Calculations on a recoiling S atom in MoS2 (2H polytype, bonded to 3 Mo, 150-atom cell at 0 K, at r2SCAN+rVV10's lattice, kicked along [-0.18 -0.82 1 0.12], 50° from pointing at a bonded neighbour, on a line that passes 0.8 Å from the Mo atom 3.9 Å ahead, one trajectory after a recoil of 24.8 eV) with PBEsol on r2SCAN geometries (remark: not checked against measurements) yield a maximum potential energy along the trajectory relative to the perfect crystal of 19.27 eV.
With r2SCAN on HSE06 geometries, we obtain for yttrium substituting for aluminum complexed with a vacancy on the aluminum sublattice (YAl–VAl) in wurtzite aluminum nitride (P63mc, No. 186) (charge 0, spin 3/2, about Cs symmetry, nucleus: N with 3 Al at 1.87 to 1.89 Å, with the most spin, mean of 2 alike) (remark: in a test radical the isotropic part was over 25% off the all-electron value) an a_iso(¹⁴N) of 16.9 MHz and an axial part b of the ¹⁴N hyperfine interaction (A∥ = a_iso + 2b) of 12.0 MHz.
With binary-encounter-Bethe (BEB) theory on G0W0 levels//ωB97X-D3(BJ), we obtain for gaseous BH2(NMe3) (name: dihydrido(trimethylamine)boron) (remark: not checked against measurements) a total electron ionization cross section at 8 eV of 0.723 Å², a total electron ionization cross section at 10 eV of 1.26 Å², a total electron ionization cross section at 12 eV of 1.80 Å², a total electron ionization cross section at 15 eV of 3.05 Å², a total electron ionization cross section at 20 eV of 6.16 Å² and a total electron ionization cross section at 30 eV of 10.7 Å².
With HSE06 hybrid DFT, we obtain for vanadium substituting for aluminum in alpha-alumina (R-3c, No. 167) (global-minimum configuration found for each charge state) (remark: the supercell may bias an open shell's anisotropy; not checked against measurements) a lowest diagonal component of the elastic dipole tensor in its principal axes, for charge state +1 and a Fermi level at the valence band edge (positive if it swells the crystal) of 0.5 eV, a middle eigenvalue of the elastic dipole tensor, charge state +1, EF at the valence band maximum (positive for lattice expansion) of 3.3 eV and an elastic dipole tensor, max. principal value (q = +1, EF at VBM, > 0 for expansion) of 10.3 eV.
Calculations on an O atom (neighbours Ga at 1.78 Å (which has 4 O), Zn at 1.96 Å (3 O), In at 2.12 Å (5 O); 2.52 Å from the defect) at an O vacancy with one H 2.4 Å away (charge -1; as H on metal; the missing O was bonded to 2 In, 1 Ga and 1 Zn; the metals nearest to the vacant site are In at 1.7 Å, Ga at 1.9 Å, Zn at 2.3 Å, In at 2.6 Å and Zn at 3.4 Å) in non-crystalline In–Ga–Zn oxide with [In]:[Ga]:[Zn] = 1:3:6 with r2SCAN meta-GGA (remark: such values missed their lab check; a learned potential made the glass; it may ionize in a larger cell; metals trap two of the electrons, and in HSE06 such forms are almost never as stable as charge +1) yield a nuclear quadrupole coupling constant C_Q of ¹⁷O of 4.99 MHz and an asymmetry parameter η of the electric field gradient tensor of 0.67.
With LC-ωPBE-D3(BJ)/SMD//B3LYP-D4, we obtain for the aqueous cleavage of the Zn-S bond of Zn(OH)(H2O)2-SH (a cluster model of ZnS) by water (3 further explicit waters, in pure water, hydrolysis) (remark: this method missed its lab check; the change with temperature is unreliable; the metal has fewer neighbors than in many solids, so may react far more easily than its film; the metal may hold too few waters; ωB97M-V's barriers on metals are below measured ones) a log10 of the Eyring rate constant per bond (s⁻¹) in pure water at 80 °C of 2.4 and a log10 of the Eyring rate constant per bond (s⁻¹) in pure water at 160 °C of 2.5.
With optB88-vdW//rev-vdW-DF2, we obtain for Ir(CH2CHCH2)(CO)3 adsorbed on Ir(111) precovered with 7.4 O per nm² (1.61 nm² cell) (remark: the same calculation in rev-vdW-DF2 missed its lab check on clean surfaces; a ligand is bound by another atom than usual; an adsorbed state may be short-lived; a bond is so stretched that an adsorbate may be little more than its pieces; it may split as it lands) a ΔE_ads relative to the clean surface (positive = weaker adsorption) of 1.34 eV.
Calculations on Sc/V co-substituted Pca2₁ HfO2 (Sc on 3.12% of cation sites, V on 3.12% of cation sites) (no applied stress, random alloy modelled by one Hf30ScVO64 SQS, single-domain, axis convention: 1 the longest axis, 3 parallel to P on the fluorite-referenced branch) with r2SCAN+rVV10 (remark: not checked against measurements) yield a d33 of -1.9 pm/V, a d31 of -5.5 pm/V, a d32 of -2.1 pm/V, a d15 of -4.4 pm/V, a d24 of 6.6 pm/V and a film piezoelectric modulus d33,f under substrate clamping, along c of -3.98 pm/V.
With PW6B95-D3(BJ)//ωB97X-D3(BJ), we obtain for the product complex of the gas-phase silylation Pt(CH3)2(cod) + Si2Cl6 → Pt(SiCl3)(CH3)(cod) + SiCl3CH3 (singlet; cod: 1,5-cyclooctadiene) (remark: not checked against measurements) a H_rel (298 K, separated reactants as zero) of -184.8 kJ mol⁻¹.
Calculations on perovskite SrHfO3 with 4 Hf replaced by Sn in a supercell of 8 formula units (single SQS, zero stress, space group P-1) with r2SCAN+rVV10 (remark: not checked against measurements) yield a mean bond distance around Sr of 2.689 Å, a shortest nearest-neighbour bond length at Sr sites of 2.517 Å, an ECN of Sr of 8.4, a largest deviation of Sr from its ideal lattice site of 0.16 Å, a mean bond distance around Hf of 2.070 Å and a shortest nearest-neighbour bond length at Hf sites of 2.064 Å.
With PBEsol on rescaled r2SCAN geometries, we obtain for an additional H atom in a-Ta50Si20N30 (in one cell, at the highest saddle of the easiest endless path, with nearby atoms Si 1.74, Ta 1.89, Si 2.03 Å away, without zero-point energy) (remark: not checked against measurements; for H in metallic glasses such barriers are mostly above the measured ones; a learned potential made the glass) an energy barrier to permeation per permeating atom measured from gas-phase H2 of 0.66 eV and a diffusion energy barrier of 1.06 eV.
With GGA-PBEsol, we obtain for the band of the O-C stretch of CH3 bonded to O (mixed with the bend of CH bonded to two C and Hf; 2 modes per cell) at the reacting site after the step O-H* + Hf(MeCp)2Me(OMe) → O-Hf(MeCp)2(OMe)* + CH4 on Q³ α-cristobalite SiO2(101) surface (4.9 SiOH nm⁻²) (1.6 nm² surface cell) (remark: such values missed their lab check in r2SCAN+rVV10; another conformer than in r2SCAN+rVV10; the product may have lower forms) a mean harmonic wavenumber weighted by IR intensity of 1057 1/cm.
With r2SCAN molecular dynamics, we obtain for one impact of a neutral 25 eV Cl atom on Si(100)-2×1 fully covered by Br-Si-Si-Br dimers (at normal incidence onto a 0 K slab, aimed 0.1 Å from the highest Si, flight line 0.77 Å from Br (2.1 Å above the top) and 0.10 Å from Si (at the top), depth below the top host atom, heights above it negative) (remark: one trajectory, not a mean) an instantaneous penetration depth of the projectile at 0.8 fs of -5.86 Å, an instantaneous penetration depth of the projectile at 6.1 fs of -5.23 Å, an instantaneous penetration depth of the projectile at 11.5 fs of -4.60 Å, an instantaneous penetration depth of the projectile at 16.9 fs of -3.97 Å, an instantaneous penetration depth of the projectile at 22.9 fs of -3.36 Å and an instantaneous penetration depth of the projectile at 25.2 fs of -3.20 Å.
With r2SCAN+rVV10//rev-vdW-DF2, we obtain for the reaction Mo(N(CH3)2)4* + H* → Mo(N(CH3)2)3* + HN(CH3)2* on Mo(321) precovered with 10.8 H per nm² (supercell area of 1.67 nm²) (remark: the same calculation in rev-vdW-DF2 missed its lab check on clean surfaces' barriers; the clean surface was searched harder than the layer; only an estimate, as no saddle converged; the clean surface's cell may differ in width; the clean surface's value is doubtful) a ΔETS relative to the clean surface (gas-phase reference for both) of 2.00 eV.
Calculations on the reaction HfH3* + F* + H2(g) → HfH4* + HF(g) at the added Hf atom (originally bonded to 6 F) on HfF4(100) with one added HfF4 unit (1.52 nm² supercell) with HSE06-D3(BJ)//r2SCAN+rVV10 (remark: not checked against measurements) yield a ΔE_rxn for the ligand-uptake step of 1.02 eV.
Calculations on an O atom (neighbours In at 2.12 Å (which has 4 O), In at 2.15 Å (6 O), In at 2.32 Å (6 O), In at 2.35 Å (6 O); 3.56 Å from the defect) at interstitial H (charge -1; as H on metal; nearest metals In at 2.0 Å, In at 2.1 Å, In at 2.4 Å, In at 2.8 Å and In at 3.3 Å) in a-In2O3 with LAK ΔSCF on r2SCAN geometries (remark: not checked against measurements; a learned potential made the glass; usually not the lowest form at this charge; without the cell's charged background, about 0.2 eV higher per unit of positive charge) yield an O 1s chemical shift in binding energy, referenced to the average of all O sites in the defect-free film of 0.02 eV.
Calculations on magnesium substituting for hafnium complexed with a vacancy on the oxygen sublattice (MgHf–VO) in ordered Hf0.5Zr0.5O2 (Pc, No. 7) (on the O sublattice with 2 Hf and 2 Zr neighbours, average bond length 2.19 Å, total magnetization 1 μB for q = -1 and 0 μB for q = -2, in a metastable structure at q = -1) with r2SCAN + one-dimensional multiphonon theory with HSE06 coupling (remark: depends on where the coupling is taken; such values missed their lab check badly, and real capture can be far faster) yield a direct multiphonon-emission cross section for conduction-band electron capture at room temperature, q = -1 of 6.9e-17 cm².
With r2SCAN+rVV10, we obtain for a C atom (bonded to 2 H, N and C; one of 2 alike) of intact adsorbed SiH3(NEt2) on bare Cu(111) surface (adsorbate coverage of 1.14 per nm²) a minimum C–H bond length of 1.09 Å, a largest bonded C–H distance of 1.10 Å, a r(C-N) of 1.48 Å, a length of the C–C bond of 1.52 Å and a z − z(top heavy atom of the adsorbate-free surface) of 2.9 Å.
Calculations on wurtzite GaN with Li on 2.08% of the cation sites and Ti on 4.17% of the cation sites (stress-free, one quasi-random Ga45Ti2LiN48 cell, uniform polarization reversal through the layered hexagonal structure) with r2SCAN+rVV10 (remark: not checked against measurements) yield a barrier height for polarization switching of 418.9 meV per formula unit, an energy offset of the reversed-polarization state from the starting state, without dopant migration of -0.6 meV per formula unit and a spontaneous polarization Ps (half the switched charge along c) of 133.1 μC cm⁻².
With optB88-vdW//rev-vdW-DF2, we obtain for SiH3CH3* on Si-terminated C54-TiSi2(111) with 10.3 preadsorbed CH3* per nm² (supercell area of 1.36 nm²) (remark: the same calculation in rev-vdW-DF2 missed its lab check on clean surfaces; the surface itself rearranges; the layer rearranges into a lower form than its reference; the layer has a lower arrangement that the search missed; may include a further rebuilding of the surface; it binds differently on the clean surface) a ΔE_ads relative to the clean surface (positive = weaker adsorption) of 0.07 eV.
With rev-vdW-DF2, we obtain for the transition state for diffusion of F into the Si/Ti-terminated TiSi(210) surface (axes b < c < a, 1.0 F atoms/nm², between its most stable site on the surface and that up to 2.15 Å deep) a Δz of F from the topmost clean-surface atoms (positive outward) of -1.16 Å, a d_min(F–Ti) of 2.00 Å, a d_min(F–Si) of 2.36 Å and a Bader charge on F of -0.87 e.
Calculations on a sulfur-on-zinc antisite (SZn) in zinc blende ZnS (F-43m, No. 216) (total spin moment of 0 μB in the 0 charge state and 1 μB in the -1 charge state) with DD-r2SCAN yield a ΔQ (0/-1) of 6.34 amu^½ Å and a maximum atomic displacement between charge states 0 and -1 of 0.62 Å.
Calculations on a surface Hf atom (bonded to 6 O, and to O of the adsorbate; 3.0 Å below the adsorbate-free surface's top heavy atom) beside the adsorbed product of the step O-AlMe2* + H2O → O-AlMe(OH)* + CH4 (earlier: AlMe3 monomer binds at O-H and loses Me as CH4) on amorphous HfO2 with a surface OH density of 6.7 nm⁻² (adsorbate coverage of 0.84 per nm²) with HSE06 ΔSCF on r2SCAN+rVV10 geometries (remark: its lab check passed, but had no case like this; one small patch, and a learned potential made the glass; its calibration, in a metal, may not carry over; the product may have lower forms; less sure for a transition metal in a compound) yield a Hf 4f7/2 binding energy (referenced to the vacuum level of the adsorbate-free surface, calibrated to one measured line) of 21.01 eV.
With DD-RSH-CAM, we obtain for Be on Hf's site in 1T-HfS2 (P-3m1) (remark: a further charge may be stable) a highest stable charge state of 0.00 e and a lowest stable charge state of -2 e.
With r2SCAN on HSE06 geometries, we obtain for boron substituting for carbon complexed with nitrogen substituting for carbon (BC–NC) in 3C-silicon carbide (3C polytype, charge +1, spin 1/2, about Cs symmetry, nucleus: Si with 3 C at 1.87 to 1.90 Å and 1 B at 1.98 Å, 1.98 Å from the atom with the most spin, mean of 2 alike) a N↑ − N↓ in the atom's Voronoi cell of 0.065 electrons.
Calculations on hafnium substituting for aluminum (HfAl) in ordered AlSb0.5As0.5 (P-4m2, No. 115) (alloy with an ordered atomic arrangement) with r2SCAN+rVV10 yield a shortest Hf–As separation, defect charge 0 of 2.61 Å and an off-centre displacement of the Hf atom at charge 0 of 0.29 Å.
Calculations on perovskite CaTiO3 with 3 Nd for Ca and 3 Al for Ti in 8 formula units (one quasi-random cell, stress-free, space group P1, pseudocubic axes a ≤ b ≤ c) with DFT-LDA (remark: the same calculation in r2SCAN+rVV10 missed its lab check; the perovskite cell's tilts and polarity may come from its cation order; the cell is polar, so this may be a frozen ferroelectric's response) yield a polar soft-mode frequency ωSM along a of 127 1/cm, a frequency of the soft mode polarized along b of 110 1/cm, a soft-mode frequency along the c axis of 110 1/cm, a soft-mode fraction of the ionic dielectric constant along a of 0.14, a fraction of the b-axis ionic permittivity due to the soft mode of 0.11 and a c-axis soft-mode contribution normalized to the c-axis ionic dielectric constant of 0.06.
With r2SCAN meta-GGA, we obtain for a Si vacancy near the interface of HfO2/SiO2 on Si(110) (2.7 Å into the Si from interface 4, the lower (110) face of Si against SiO2, at a site bonded to 4 Si) (remark: one site in one model; one charge is only metastable; a nearby site is lower; a lower state of another sort isn't counted; not converged with the cell's size; the same calculation in HSE06 missed its lab check) an energy of the +2/+1 charge transition level above the valence-band maximum of silicon of -0.15 eV.
With r2SCAN with HSE06 band edges, we obtain for platinum substituting for lanthanum (PtLa) in hexagonal lanthanum oxide (remark: a further charge may be stable) a lowest stable charge state of -3 e.
With r2SCAN meta-GGA, we obtain for diffusion of the pair of substitutional Sn and a vacancy on Ni sites along the Σ5 (310)[001] symmetric tilt grain boundary in CsCl-type NiAl (remark: not checked against measurements) a defect segregation energy, E_seg, from the NiAl bulk to the boundary (negative for attraction) of -2.87 eV.
With r2SCAN+rVV10, we obtain for Janus monolayer Pb2SSe of SnS type with Pb–S in the top sublayer and Pb–Se in the bottom sublayer (uniform P reversal with clamped lattice, s the all-atom path length) (remark: not checked against measurements) an energy at a distance of 0.34 Å along the path minus the initial energy of 0.9 meV per 4-atom cell, an energy at a distance of 0.38 Å along the path minus the initial energy of 0.3 meV per 4-atom cell and an energy at a distance of 0.42 Å along the path minus the initial energy of 0.0 meV per 4-atom cell.
Calculations on a shorted capacitor of polar (Pca21) Hf0.5Zr0.5O2 (001) between Ru(0001) electrodes (8 cation planes thick, ordered alloy, hcp Ru strained to fit the film, abrupt single-domain model, polarization counted from cubic fluorite, polarized from bottom to top, with one O vacancy in the outermost layer at the top interface, one per 79 Å², neutral cell, planes counted from the interface that the polarization points away from) with r2SCAN+rVV10 (remark: not checked against measurements; the electrode is strained by up to 5.9%) yield an average atoms-in-molecules (AIM) charge per cation in cation layer 7 of 2.67 e and an average atoms-in-molecules (AIM) charge per cation in cation layer 8 of 2.36 e.